Simulation summary

| formula | case | theory | remark | O 1s BE shift vs. mean O BE of the defect-free film [eV] |
|---|---|---|---|---|
| melt-quenched amorphous InGaZnO4 (quench rate 270 K/ps) | O atom (of a hydroxyl; neighbours Zn at 2.00 Å (which has 5 O), Ga at 2.05 Å (6 O), In at 2.25 Å (6 O); H at 0.975 Å; 0.97 Å from the defect) at interstitial H (charge -1; as a hydroxyl; nearest metals Zn at 2.5 Å, Ga at 2.8 Å, In at 2.9 Å, Zn at 3.0 Å and Ga at 3.1 Å) | r2SCAN ΔSCF | a learned potential made the glass; metals trap two of the electrons, and in HSE06 such forms are almost never as stable as charge +1; includes a lasting rearrangement of the glass; without the cell's charged background, about 0.2 eV higher per unit of positive charge | 1.53 |